compound & space group & case & functional & remark & result \\
\hline
AlTa$_2$C & P6$_3$/mmc, No. 194 & $\mathrm{Nb_{Al}}$ defect & optB86b-vdW on r2SCAN geometries & not checked against measurements & solution energy of Nb relative to bulk Nb and bulk Al 0.94 eV \\
B occupying a lattice site of Ge with additional H near the interface between a film of GeO$_2$ and its Ge(001) substrate & - & 3.6 Å into the Ge from interface 1 & HISS & one site in one model; shallow levels aren't counted & stable charge state at the Ge VBM 0.00 e; stable charge state with the Fermi level at the conduction band minimum of Ge -1 e \\
TiSi$_2$ & Fddd, No. 70 & $\mathrm{Os_{i}}$ migration, axes a < b < c & PBEsol on r2SCAN geometries & not checked against measurements & energy barrier for migration parallel to [110] 0.49 eV; migration barrier in all three dimensions 0.61 eV; transition-state solution energy of Os, highest saddle, vs. elemental bulk Os 3.59 eV \\
bare silicon (001) surface with a 2×1 reconstruction & - & band of the scissor of GeH2 bonded to Ge (mixed with the scissor of GeH2 bonded to Ge and Si; one mode per cell) at the reacting site after the step Ge2H6(g) → Ge2H5* + H* (at neighbouring atoms of two dimers in one row (bare Si and bare Si)), 2.4 nm² cell & DFT-PBEsol & not checked against measurements; the product may have lower forms & out-of-plane IR intensity per cell 2.5 km/mol \\
P occupying a lattice site of Si with additional H near the interface between a film of Si$_4$O$_5$N$_2$ and its Si(001) substrate & - & 7.7 Å into the Si from interface 1 & DFT-HSE06 & one site in one model; its depth differs with its charge & net spin magnetic moment in charge state +1 1 μ_B; max. Hirshfeld spin per atom (Si, q = +1) 0.23 μ_B \\
(110) face of rutile SnO$_2$ without adsorbates & - & reaction Sn* + SiBr4(g) → [1 Si in Sn's place]* + SnBr4(g) at a top Sn atom (originally bonded to 5 O), 1.29 nm² cell & HSE06-D3(BJ)//r2SCAN+rVV10 & not checked against measurements; sensitive to the slab's thickness & calculated reaction energy of the conversion reaction -1.22 eV \\
Ti$_3$SiC$_2$ & P6$_3$/mmc, No. 194 & vacancy-mediated migration of platinum, on Si's site, paired with a vacancy of Si & DFT-r2SCAN & - & Bader charge on Pt at the saddle point -1.81 e; m_Pt at the TS 0 μ_B; defect relaxation volume in the saddle-point configuration 7.1 Å^3; minimum Pt-Si distance at the transition state 2.46 Å; minimum Pt-Ti distance at the transition state 2.63 Å \\
(101) face of alpha-cristobalite SiO$_2$ carrying 4.9 hydroxyls per square nanometre as single silanols & - & F atom (bonded to Ta; F-Ta 1.87 Å; one of 4 alike) of intact adsorbed TaF5, coverage 0.61 per nm² & HSE06 ΔSCF on r2SCAN+rVV10 geometries & not checked against measurements & E$_B$(F 1s) minus mean E$_B$ of the 5 F bonded to Ta in gaseous TaF$_5$ -1.52 eV \\
InP (F-43m) with Ti replacing 3.12% of the In atoms (6.1×10²⁰ cm⁻³) & - & periodic array of neutral dopants, at the undoped r2SCAN+rVV10 lattice, site symmetry -42m, no spin-orbit coupling & DFT-r2SCAN & not checked against measurements; another form is close in energy, and other methods may prefer it; other states lie between the host-like edges & calculated doping-induced change in the separation of the host-like conduction and valence band edges 0.156 eV \\
hydroxylated MgO(111) substrate with 13.1 × 10¹⁴ bridging OH groups/cm² & - & C atom (bonded to 3 H and C; one of 2 alike) of intact adsorbed ZnEt2, coverage 1.09 per nm² & PBEsol ΔSCF on r2SCAN+rVV10 geometries & its lab check passed, but had no case like this & C 1s binding energy (referenced to the vacuum level of the adsorbate-free surface, calibrated to one measured line) 287.94 eV \\
the reaction CH3OH* → CH3* + OH* on Al/Cu-terminated η2-CuAl(001) (axes b < c < a) & - & - & rev-vdW-DF2 & this method missed its lab check & activation barrier relative to the adsorbed reactant 1.21 eV; transition-state energy referenced to the vapour-phase reactant 0.23 eV \\
TiC & Fm-3m, No. 225 & dissolved Cd, rich limits set by the pure elements or spontaneous vacancies, ignoring other compounds & DFT-r2SCAN & this method missed its lab check & equilibrium activation energy for diffusion by the C vacancy mechanism, relative to its most stable site (Ti-rich limit) 3.07 eV; equilibrium activation energy for diffusion by the C vacancy mechanism, relative to its most stable site (C-rich limit) 3.87 eV \\
Al–N bond cleavage in Al(OH)$_2$(H$_2$O)-NHAl(OH)$_2$(H$_2$O) (a cluster model of AlN) by HBr in aqueous solution & - & 3 further explicit waters, etchant at 1 mol/L, its parts already together, a path on which the metal first binds the new group & r2SCAN-D4/SMD//B3LYP-D4 & this method missed its lab check; includes the metal's uptake of water; the metal may hold too few waters; forms with a further bridge, which can be much lower, were left out & Gibbs free energy of the reactant complex relative to the separated reactants at 25 °C -44.0 kJ mol⁻¹; G(TS1) − G(separated reactants) for Al–Br formation at 25 °C -8.4 kJ mol⁻¹; free energy at 25 °C of the intermediate with the bond unbroken and a new non-aqua ligand on the metal centre, relative to the isolated reactants -15.7 kJ mol⁻¹; ΔG(isolated reactants → transition state 2) for cleavage of the Al–N bond at 25 °C 31.6 kJ mol⁻¹; Gibbs free energy change from the separated reactants to the product complex at 25 °C -56.5 kJ mol⁻¹ \\
amorphous phase of In-Ga-Zn-O with 3:1:1 cation stoichiometry & - & In atom (neighbours O at 2.05, 2.06, 2.11, 2.14 and 2.60 Å; nearest metal Ga at 3.09 Å; 2.29 Å from the defect) at an O vacancy with one H 2.9 Å away (charge 0; as H on metal; the missing O was bonded to 2 In, 1 Ga and 1 Zn; the metals nearest to the vacant site are Ga at 1.6 Å, In at 2.2 Å, In at 2.3 Å, Zn at 2.4 Å and Ga at 3.2 Å) & HSE06 on r2SCAN geometries & a learned potential made the glass; the structure isn't a minimum in HSE06; it may ionize in a larger cell; this form is never the stable one in HSE06 & N$_s$↑ − N$_s$↓ in the atom's PAW sphere 0.003 electrons; p-orbital spin population in the atom's PAW sphere 0.001 electrons; net spin of d character in the atom's projector augmented-wave sphere 0.003 electrons \\
Ge(110) covered with hydrogen except at the reacting site & - & band of the symmetric B-H stretch of BH2 bonded to two Ge (one mode per cell) at the reacting site after the step B2H6(g) → BH3* + BH3(g) (at two bonded surface atoms (bare Ge and bare Ge)), 1.4 nm² cell & r2SCAN+rVV10 & the product may have lower forms & harmonic frequency 2538 cm-1; anharmonicity-corrected wavenumber (Morse model) 2436 cm-1; harmonic freq. (deuterated, H → D) 1829 cm-1 \\
α-quartz GeO$_2$ & - & ($\mathrm{H_{i}}$ + $\mathrm{F_{O}}$) complex, charge 0, C1 symmetry, local vibrational mode: the 2nd highest of 3, mainly a stretch of Ge-F, in a phonon gap & DFT-r2SCAN & its lab check passed, but had no case like this & Δω$_{harm}$ (H→D at the defect) -2.8 cm-1; harmonic H/D frequency ratio with the defect's H replaced by D 1.004 \\
AlN & - & ($\mathrm{Mg_{Al}}$ + $\mathrm{Hf_{Al}}$) complex, charge -1, spin 1/2, about Cs symmetry, nucleus: Hf with 5 N at 2.04 to 2.92 Å, part of the defect and with the most spin & DD-PBE0 on HSE06 geometries & - & spin-up minus spin-down electron count in the atom's Voronoi cell 0.312 electrons \\
pristine (001) facet of m-HfO$_2$ & - & F atom (bonded to Si) of intact adsorbed SiF4, coverage 0.95 per nm² & HSE06 ΔSCF on r2SCAN+rVV10 geometries & its lab check passed, but had no case like this; the surface is metastable, as it has a lower form; at best metastable, as a reacted form is lower; a bond of the surface opens & F 1s binding energy (referenced to the vacuum level of the adsorbate-free surface, calibrated to one measured line) 692.77 eV \\
zircon (ZrSiO$_4$) & - & $\mathrm{Au_{Zr}}$ defect & DD-RSH-CAM & - & FWHM at 300 K of the luminescence from electron capture by a centre of charge -1 0.83 eV \\
Zn-Ge codoped zincblende AlN with 16.7% and 16.7% of the cations replaced, respectively & - & stress-free, one quasi-random Al32Zn8Ge8N48 cell & r2SCAN+rVV10 & the same calculation in HSE06 missed its lab check & calculated VBM–CBM gap (counting any defect levels) 2.72 eV \\
the reaction CH3NH2* → CH3NH* + H* on Al/Cu-terminated θ-CuAl2(101) & - & - & rev-vdW-DF2 & - & r(N···H) of the scissile bond in the transition structure 1.65 Å; rigid-slab imaginary frequency at the first-order saddle point, given as a positive number 855 cm-1; net Bader charge of the adsorbate at the transition state -0.70 e; ZPE correction to the forward barrier -0.25 eV \\
the reaction HCHO* → HCO* + H* on Mo(110) precovered with 12.5 CO per nm² & - & 1.12 nm² cell & rev-vdW-DF2 & this method missed its lab check on clean surfaces' barriers; the barrier may be too high, as the path starts above the reactants' lowest state & activation barrier relative to the adsorbed reactant 0.58 eV; E$_a$,rev (from separately adsorbed products) 0.91 eV; transition-state energy relative to that on the clean surface, both referenced to the gas phase 1.55 eV \\
alpha-Al$_2$O$_3$ & - & ($\mathrm{Zn_{Al}}$ + $\mathrm{Si_{Al}}$) complex, charge +1, C1 symmetry, atom: the defect's Si, with 6 O as neighbours & DFT-r2SCAN & a nearby empty level may soften the modes too much & single-atom spring constant k$_{max}$ along the stiffest direction with all other atoms clamped 31.6 eV/Å²; middle eigenvalue of the on-site force-constant matrix with all other atoms held fixed 28.0 eV/Å²; smallest eigenvalue of the on-site force-constant matrix with all other atoms held fixed 25.3 eV/Å² \\
InGaZnO$_4$ in the amorphous state & - & Zn atom (neighbours O at 1.83, 1.86 and 1.97 Å; nearest metal Zn at 2.76 Å; 3.94 Å from the defect) at interstitial H (charge +1; as a hydroxyl; nearest metals Zn at 2.6 Å, In at 2.6 Å, Ga at 2.6 Å, In at 2.7 Å and Zn at 2.8 Å) & r2SCAN ΔSCF & not checked against measurements; a learned potential made the glass; includes a lasting rearrangement of the glass; without the cell's charged background, about 0.2 eV higher per unit of positive charge & Zn 2p core-level shift (CLS) from the mean Zn binding energy in the pristine film 0.66 eV \\